First-principles data

With DFT-LDA, we obtain for a neutral Al vacancy (next to 2 N) in Ga2Al2N3P (Pmm2) (32-atom cell) a largest displacement of a host atom of 0.503 Å. With GGA-PBE, we obtain for a neutral hydrogen interstitial defect in orthorhombic SnSi3Ge4 (Amm2) (32-atom supercell) a largest displacement of a host atom of 0.534 Å. With GGA-PBEsol, we obtain for the neutral sulfur self-interstitial in orthorhombic InS (32-atom supercell) a largest displacement of a host atom of 0.998 Å. With GGA-PBEsol, we obtain for the neutral tellurium self-interstitial in hexagonal ZnTe (P63mc) (36-atom supercell) a largest displacement of a host atom of 1.325 Å. Calculations on the neutral germanium self-interstitial in hexagonal SnGe2 (P-6m2) (36-atom supercell) with GGA-PBE yield a largest displacement of a host atom of 0.070 Å. Calculations on the neutral zinc self-interstitial in rhombohedral CdZnO2 (R3m) (28-atom supercell) with r²SCAN yield a largest displacement of a host atom of 1.916 Å. With GGA-PBEsol, we obtain for a neutral oxygen interstitial defect in C54 RuAl2 (24-atom supercell) a largest displacement of a host atom of 0.317 Å. Calculations on a neutral vacancy on the oxygen sublattice (site 3 of 4) in monoclinic Bi2TiWO8 (C2) (24-atom supercell) with GGA-PBE yield a largest displacement of a host atom of 0.604 Å. Calculations on a neutral hydrogen interstitial defect in cubic TaV4Cr (F-43m) (24-atom supercell) with GGA-PBE yield a largest displacement of a host atom of 0.112 Å. Calculations on a neutral lithium interstitial defect in monoclinic Ge2Si3C3Sn2 (Cm) (30-atom supercell) with GGA-PBEsol yield a largest displacement of a host atom of 0.127 Å. With GGA-PBE, we obtain for a neutral hydrogen interstitial defect in monoclinic Al3As3N8 (Pm) (28-atom supercell) a largest displacement of a host atom of 0.196 Å. Calculations on a neutral carbon interstitial defect in monoclinic Be5Pd (Cm) ((110)-oriented, in-plane biaxial strain of -0.5%, supercell size 36 atoms) with GGA-PBE yield a largest displacement of a host atom of 0.527 Å. With rev-vdW-DF2, we obtain for a neutral hydrogen interstitial defect in rhombohedral GeSb2S4 (R3m) (28-atom supercell) a largest displacement of a host atom of 0.283 Å. Calculations on a neutral lithium interstitial defect in orthorhombic HfZr3O8 (Amm2) (24-atom supercell) with GGA-PBEsol yield a largest displacement of a host atom of 0.262 Å. Calculations on the neutral zinc self-interstitial in zinc-blende ZnO (32-atom supercell) with GGA-PBE yield a largest displacement of a host atom of 0.203 Å. Calculations on a neutral lithium interstitial defect in orthorhombic Al3PAs2 (C222) (24-atom supercell) with GGA-PBE yield a largest displacement of a host atom of 0.066 Å.